Simulation summary

## famatinite (Cu₃SbS₄), Cu_Sb + Sb_Cu antisite pair, charge: 0
DFT (r2SCAN) results
site-exchange energy for two neighboring atoms: 1.72 eV

## CeHf₃O₈ (space group P-1), Ce_Hf + Hf_Ce antisite pair, charge: 0
DFT (r2SCAN) results
site-exchange energy for two neighboring atoms: -0.16 eV

## ordered In₀.₅Al₀.₅Sb (space group I-42d), Al_In + In_Al antisite pair, charge: 0
r²SCAN+rVV10 results
site-exchange energy for two neighboring atoms: 0.10 eV

## YGe3 (space group Cmcm), Ge and Y on each other's sites, charge: 0
DFT (r2SCAN) results
remark: ends as another defect, in which an exchanged atom lies far from the site that it was given
site-exchange energy for two neighboring atoms: 2.79 eV

## C16 Zr₂Ni, Ni_Zr + Zr_Ni antisite pair, charge: 0
DFT (r2SCAN) results
site-exchange energy for two neighboring atoms: 1.93 eV

## La₃BiO₃ (space group C2/m), Bi_La + La_Bi antisite pair, charge: 0
DFT (r2SCAN) results
site-exchange energy for two neighboring atoms: 5.78 eV

## Ti3Pd5 (space group P4/mmm), Pd and Ti on each other's sites, charge: 0
DFT (r2SCAN) results
site-exchange energy for two neighboring atoms: 0.74 eV

## brownmillerite Ca₂Fe₂O₅, Ca_Fe + Fe_Ca antisite pair, charge: 0
r²SCAN+U results
site-exchange energy for two neighboring atoms: 2.31 eV

## Zr3Al4C6 (space group R-3m), Al and Zr on each other's sites, charge: 0
DFT (r2SCAN) results
site-exchange energy for two neighboring atoms: 3.11 eV

## TmNi2P2 (space group I4/mmm), interchange of one Ni atom and one Tm atom, charge: 0
DFT (r2SCAN) results
remark: ends as another defect, in which an exchanged atom lies far from the site that it was given
site-exchange energy for two neighboring atoms: 6.23 eV

## Ag₂CdSiSe₄ (space group I-42m), Ag_Cd + Cd_Ag antisite pair, charge: 0
r²SCAN+rVV10 results
site-exchange energy for two neighboring atoms: 0.16 eV

## Sr₅Bi₂O₂ (space group P4/mmm), Bi_Sr + Sr_Bi antisite pair, charge: 0
r²SCAN+rVV10 results
site-exchange energy for two neighboring atoms: 6.82 eV

## Sr₃CoRuO₆ (space group C2/c), Co_Ru + Ru_Co antisite pair, charge: 0
r²SCAN+U results
site-exchange energy for two neighboring atoms: 1.61 eV

## Fe₇Co (space group Im-3m), Co_Fe + Fe_Co antisite pair, charge: 0
DFT (r2SCAN) results
site-exchange energy for two neighboring atoms: -0.07 eV

## BaAg2Sn2 (space group I4/mmm), Ag and Sn on each other's sites, charge: 0
DFT (r2SCAN) results
site-exchange energy for two neighboring atoms: 0.54 eV

## CdZn3Se4 (space group P-43m), Cd and Zn on each other's sites, charge: 0
DFT (r2SCAN) results
site-exchange energy for two neighboring atoms: -0.07 eV

## FeTe₂ (space group Pa-3), Fe_Te + Te_Fe antisite pair, charge: 0
DFT (r2SCAN) results
remark: ends as another defect, in which an exchanged atom lies far from the site that it was given
site-exchange energy for two neighboring atoms: 3.32 eV

## wolframite-type InNbO₄, In_Nb + Nb_In antisite pair, charge: 0
DFT (r2SCAN) results
site-exchange energy for two neighboring atoms: 1.29 eV

## kagome-staircase Ni₃V₂O₈, Ni–V antisite pair, charge: 0
r²SCAN+U results
site-exchange energy for two neighboring atoms: 3.30 eV

## BaCd₂P₂ (space group P-3m1), Ba_Cd + Cd_Ba antisite pair, charge: 0
r²SCAN+rVV10 results
site-exchange energy for two neighboring atoms: 3.40 eV

## ordered TiGe₀.₅Si₁.₅ (space group Pmmn), Ge_Si + Si_Ge antisite pair, charge: 0
DFT (r2SCAN) results
site-exchange energy for two neighboring atoms: -0.02 eV

## pyrite-type PdAs₂, As_Pd + Pd_As antisite pair, charge: 0
DFT (r2SCAN) results
site-exchange energy for two neighboring atoms: 2.43 eV

## Y₂MgGe₂ (space group P4/mbm), Mg_Y + Y_Mg antisite pair, charge: 0
DFT (r2SCAN) results
site-exchange energy for two neighboring atoms: 2.03 eV

## Ca₂InN (space group Cmcm), Ca_In + In_Ca antisite pair, charge: 0
DFT (r2SCAN) results
site-exchange energy for two neighboring atoms: 1.63 eV